Computed values

1. CuTe on 3C-SiC(110): DFT (r2SCAN) interface energy 2.23 J/m²
2. film of tetragonal ThOS(001) on cubic Co3O4(100): r2SCAN+rVV10 work of separation 2.49 J/m², shortest distance across 2.21 Å, interface dipole -0.12 eV
3. F as an interstitial at the interface of NiGe(010) on Ge(001), 0.78×10¹⁴ per cm²: DFT (r2SCAN) (remark: another sort of site lies lower; the Fermi level reaches a band edge; an idealized interface; this method failed its lab check) shift of the electron barrier (doped less clean) -0.06 eV
4. film of rhombohedral MnTiO3(01-12) on cubic AlP(110): r2SCAN+rVV10 work of separation 1.21 J/m², shortest distance across 1.75 Å, interface dipole -1.37 eV
5. orthorhombic Sn2S3(001) on top of rhombohedral GeSb2Te4(0001): r2SCAN+rVV10 with HSE06 band edges valence offset (film less substrate) -0.70 eV
6. film of monoclinic Zn3Mo2O9(001) on trigonal CaSb2O6(10-11): r2SCAN+rVV10 work of separation 1.03 J/m², shortest distance across 1.99 Å, interface dipole -0.25 eV
7. film of cubic GaSb(110) on rhombohedral RbLaSe2(10-14): r2SCAN+rVV10 work of separation 0.42 J/m², shortest distance across 2.52 Å, interface dipole 1.00 eV
8. Tl(0001) on MgWO4(010) (wolframite type): r2SCAN+rVV10 with HSE06 band edges electron barrier 0.52 eV
9. film of palmierite-type Sr3V2O8(0001) on tetragonal Sr3SiO5(110): r2SCAN+rVV10 work of separation 1.28 J/m², shortest distance across 2.28 Å, interface dipole -0.25 eV
10. Cl_i at the NiSi(101)/Si(111) interface, impurity sheet density 1.95×10¹⁴ cm⁻²: DFT (r2SCAN) (remark: another sort of site lies lower; a lone dopant may differ; an idealized interface; this method failed its lab check) energy relative to the main interface site (as an interstitial, in the interior of Si) 2.23 eV, energy relative to the main interface site (in place of Si, in the first atomic layer of NiSi) -1.08 eV, energy relative to the main interface site (as an interstitial, in the interface) 0.00 eV, energy relative to the main interface site (as an interstitial, in the interior of NiSi) 4.54 eV, energy relative to the main interface site (in place of Si, in the interior of NiSi) 2.29 eV
11. hexagonal YGa2(0001)/hexagonal WSe2(0001): r2SCAN+rVV10 with HSE06 band edges (remark: this method failed a lab check: a barrier's change between two metals on one substrate) electron barrier 0.56 eV, hole barrier 0.86 eV
12. arsenic replacing silicon at the interface between NiSi(010) and Si(001), impurity sheet density 1.69×10¹⁴ cm⁻²: DFT (r2SCAN) (remark: a nearly equal site gives another shift; an idealized interface; this method failed its lab check) energy relative to the main interface site (in place of Si, in the interior of Si) 0.59 eV, energy relative to the main interface site (in place of Si, in the seventh atomic layer of Si) 0.50 eV, energy relative to the main interface site (in place of Si, in the third atomic layer of Si) 0.16 eV, energy relative to the main interface site (in place of Si, in the second atomic layer of Si) 0.04 eV, energy relative to the main interface site (in place of Si, in the first atomic layer of Si) 0.00 eV, energy relative to the main interface site (in place of Si, in the first atomic layer of NiSi) 0.13 eV